DFT results

CrTi2CN2 (P-3m1, No. 164), -2.25% (11-20) biaxial strain, out-of-plane dimension fixed by DFT (PBEsol) => average nearest-neighbor distance 2.037 Å, minimum first-shell distance around N 2.006 Å, longest N bond length in the first coordination shell 2.089 Å
WVN2Se2 (P4/mmm, No. 123), +3% (001) biaxial strain, out-of-plane dimension fixed by PBE+D3(BJ) => average nearest-neighbor distance 2.248 Å, minimum first-shell distance around Se 2.594 Å, longest Se bond length in the first coordination shell 2.935 Å
Ta3B2Si (P-3m1, No. 164), +2.4% uniaxial deformation along [0001], cell otherwise fixed by DFT (LDA) => average nearest-neighbor distance 2.316 Å, minimum first-shell distance around Ta 2.227 Å, longest Ta bond length in the first coordination shell 2.300 Å
TaMoS4 (P-6m2), +2.25% shear strain between [1-100] and [11-20] by PBE+D3(BJ) => average nearest-neighbor distance 2.424 Å, minimum first-shell distance around Mo 2.406 Å, longest Mo bond length in the first coordination shell 2.424 Å
Zr2HfSi3C6 (P31m, No. 157), with the lattice vectors of HfTi2Si3C6 by DFT (PBE) => average nearest-neighbor distance 1.908 Å, average nearest-neighbor distance at the 4-coordinate Zr site 2.090 Å
Sn2NiAg5 (Pmm2, No. 25), +2.4% uniaxial deformation along [001], cell otherwise fixed by DFT (LDA) => average nearest-neighbor distance 2.767 Å, minimum first-shell distance around Sn 2.686 Å, longest Sn bond length in the first coordination shell 3.090 Å
C, ultrathin sheet, uniaxial Δa/a0 = +3% at fixed transverse dimensions, with a the shortest lattice vector by DFT (PBE) => average nearest-neighbor distance 1.429 Å, thickness between the outermost atoms 0.000 Å, minimum first-shell distance around C 1.429 Å, longest C bond length in the first coordination shell 1.453 Å
InP (P63mc), on the lattice of InAs by DFT (PBEsol) => average nearest-neighbor distance 2.628 Å, average nearest-neighbor distance at the 4-coordinate P site 2.632 Å
ZrSSe, ultrathin sheet, in-plane strain: +1%, biaxial by DFT (PBEsol) => average nearest-neighbor distance 2.597 Å, thickness between the outermost atoms 2.991 Å, minimum first-shell distance around Se 2.691 Å, longest Se bond length in the first coordination shell 2.691 Å
Sn7Se6Te (C2/m, No. 12), with the lattice vectors of Ge7Se6Te by DFT (PBEsol) => average nearest-neighbor distance 2.790 Å, average nearest-neighbor distance at the 6-coordinate Sn site 2.809 Å
SnSi7C8 (Pm), +6.75% shear strain between [010] and [001] by DFT (PBE) => average nearest-neighbor distance 1.896 Å, minimum first-shell distance around C 1.827 Å, longest C bond length in the first coordination shell 2.141 Å
ordered In1.5Ga0.5O3 (R3, No. 146), [0001], [11-20] shear strain component = +2.25% by DFT (PBE) => average nearest-neighbor distance 2.074 Å, minimum first-shell distance around O 1.987 Å, longest O bond length in the first coordination shell 2.343 Å
TiHfMn2O6 (R3, No. 146), +1% (0001) biaxial strain, out-of-plane dimension fixed by DFT (LDA) => average nearest-neighbor distance 1.980 Å, minimum first-shell distance around O 1.917 Å, longest O bond length in the first coordination shell 2.247 Å
Mg3As2 (Pn-3m, No. 224), with the lattice vectors of Mg3P2 by DFT (PBEsol) => average nearest-neighbor distance 2.590 Å, average nearest-neighbor distance at the 6-coordinate As site 2.590 Å
Zr2PtSe6, sheet by DFT (LDA) => average nearest-neighbor distance 2.555 Å, thickness between the outermost atoms 3.166 Å, a 6.209 Å, average nearest-neighbor distance at the 6-coordinate Pt site 2.529 Å
CrTiC2 (R-3m, No. 166), +1.5% (0001) biaxial strain, out-of-plane dimension fixed by DFT (PBEsol) => average nearest-neighbor distance 2.078 Å, minimum first-shell distance around Ti 2.134 Å, longest Ti bond length in the first coordination shell 2.134 Å